Calculated properties

bare W(100), one impact of a neutral 8 eV He atom, incident along the normal, on a line that passes 1.87 Å from W at the top and 1.94 Å from W at the top, slab at 0 K, at the moment of the greatest force on the projectile by RPBE on r2SCAN geometries (remark: not checked against measurements; one trajectory, not a mean) → potential energy change ΔE_pot from the resting slab and far-off projectile 7.96 eV
bare Pt(111), one impact of a neutral 4 eV Xe atom, incident at 45° from the normal, on a line that passes 1.69 Å from Pt at the top and 0.41 Å from Pt at the top, slab at 0 K, at the moment of the greatest force on the projectile by RPBE on r2SCAN geometries (remark: not checked against measurements; one trajectory, not a mean) → potential energy change ΔE_pot from the resting slab and far-off projectile 2.08 eV